With r²SCAN+rVV10, we obtain for one Sr atom on free-standing monolayer 1H-MoSe2 with two Se vacancies, one in each face and as close as they can be (where it lands, in a periodic sheet of 79 atoms) a highest filled level relative to the vacuum (on the atom's side) of -4.30 eV and a lowest empty level relative to the vacuum (on the atom's side) of -3.56 eV.

Calculations on one Cd atom on free-standing monolayer 1T-HfSe2 with one Se vacancy in the upper face (where it lands from above, in a periodic sheet of 47 atoms) with r²SCAN+rVV10 yield a highest filled level relative to the vacuum (on the atom's side) of -4.78 eV and a lowest empty level relative to the vacuum (on the atom's side) of -4.67 eV.

With r²SCAN+rVV10, we obtain for one Sc adatom on free-standing monolayer h-BN with a four-atom hole (one N and its three neighbours) whose 6 rim atoms each carry one H (adsorbed state, 74-atom supercell of the sheet) a highest filled level relative to the vacuum (on the atom's side) of -3.46 eV and a lowest empty level relative to the vacuum (on the atom's side) of -2.27 eV.

With r²SCAN+rVV10, we obtain for Y adatom on suspended single-layer 1H-MoS2 with a single Re_Mo substitution (adsorbed state, 81-atom supercell of the sheet) a highest filled level relative to the vacuum (on the atom's side) of -4.26 eV and a lowest empty level relative to the vacuum (on the atom's side) of -3.67 eV.

Calculations on one V atom on a free-standing 1H-MoTe2 monolayer with a top-bottom Te vacancy pair at the closest possible separation (adsorbed state, 61-atom supercell of the sheet) with HSE06+rVV10 on r²SCAN+rVV10 geometries yield a highest filled level relative to the vacuum (on the atom's side) of -5.02 eV and a lowest empty level relative to the vacuum (on the atom's side) of -3.98 eV.

Calculations on Zr adatom on free-standing single-layer hexagonal BN with an SW defect (binding site reached from above, in-plane periodic sheet, 72 atoms per cell excluding the adatom) with HSE06+rVV10 on r²SCAN+rVV10 geometries (remark: the atom heals the defect) yield a highest filled level relative to the vacuum (on the atom's side) of -3.75 eV and a lowest empty level relative to the vacuum (on the atom's side) of -2.31 eV.

Calculations on Re single atom + V_Se(top) + V_Se(bottom), nearest pair, in free-standing 1T-HfSe2 monolayer (adsorbed state, 46-atom supercell of the sheet) with r²SCAN+rVV10 yield a highest filled level relative to the vacuum (on the atom's side) of -5.57 eV and a lowest empty level relative to the vacuum (on the atom's side) of -4.88 eV.

Calculations on Y adatom on free-standing 1H-MoSe2 monolayer with a MoSe_3 vacancy cut from the upper face, one Mo removed with three of its Se neighbours (binding site reached from above, in-plane periodic sheet, 77 atoms per cell excluding the adatom) with r²SCAN+rVV10 yield a highest filled level relative to the vacuum (on the atom's side) of -5.23 eV and a lowest empty level relative to the vacuum (on the atom's side) of -4.82 eV.

Calculations on Sr single atom + V_S(top) + V_S(bottom), nearest pair, in free-standing 1T-HfS2 monolayer (adsorbed state, 46-atom supercell of the sheet) with r²SCAN+rVV10 (remark: the spin state depends on the k-mesh) yield a highest filled level relative to the vacuum (on the atom's side) of -3.90 eV and a lowest empty level relative to the vacuum (on the atom's side) of -3.80 eV.

With HSE06+rVV10 on r²SCAN+rVV10 geometries, we obtain for one Re atom on free-standing monolayer 1H-MoSe2 with a vacancy of one Mo and three of its Se neighbours (cut from the upper face) (where it lands from above, in a periodic sheet of 77 atoms) a highest filled level relative to the vacuum (on the atom's side) of -5.64 eV and a lowest empty level relative to the vacuum (on the atom's side) of -4.81 eV.

Calculations on Ga single atom + V_S(top) + V_S(bottom), nearest pair, in free-standing 1T-ZrS2 monolayer (adsorbed state, 46-atom supercell of the sheet) with r²SCAN+rVV10 (remark: the spin state depends on the k-mesh) yield a highest filled level relative to the vacuum (on the atom's side) of -5.12 eV and a lowest empty level relative to the vacuum (on the atom's side) of -5.01 eV.

With HSE06+rVV10 on r²SCAN+rVV10 geometries, we obtain for Ca adatom on suspended single-layer 1H-MoS2 with a single Nb_Mo substitution (adsorbed state, 81-atom supercell of the sheet) (remark: the spin state depends on the k-mesh) a highest filled level relative to the vacuum (on the atom's side) of -3.35 eV and a lowest empty level relative to the vacuum (on the atom's side) of -3.07 eV.

With r²SCAN+rVV10, we obtain for one In adatom on 6% biaxially tensile-strained free-standing monolayer 1H-MoS2 with two S vacancies, one on each face, as near as they can be (adsorbed state, 79-atom supercell of the sheet) a highest filled level relative to the vacuum (on the atom's side) of -5.69 eV and a lowest empty level relative to the vacuum (on the atom's side) of -5.52 eV.

Calculations on single Sr atom on free-standing ML h-BN with an N-rich 5-7 tilt grain boundary (N-N bonds, misorientation 21.8°) (binding site reached from above, in-plane periodic sheet, 96 atoms per cell excluding the adatom) with r²SCAN+rVV10 (remark: the cell has a second, opposite boundary) yield a highest filled level relative to the vacuum (on the atom's side) of -4.02 eV and a lowest empty level relative to the vacuum (on the atom's side) of -1.69 eV.